compound & case & theory & remark & shortest nonbonded distance from H of the adsorbed species to Co of the substrate surface [angstrom] \\
\hline
Ru(EtCp)2 adsorbed on Co(0001), with a full layer of H in fcc hollows & non-dissociative adsorption, θ = 1.19 nm⁻² & r2SCAN+rVV10 & a dense layer's value rather than a lone molecule's & 2.81 \\